Calculated properties

With r²SCAN, we obtain for PbSc [I41/amd] an E_f of -0.52 eV/atom.

Calculations on Y2AsS [R-3m] with r²SCAN yield an E_f of -2.07 eV/atom.

With HSE06, we obtain for monoclinic WCdSr2O6 an E_f of -2.42 eV/atom.

With r2SCANh, we obtain for 1:2 ordered perovskite Nb2MgBa3O9 an E_f of -3.23 eV/atom.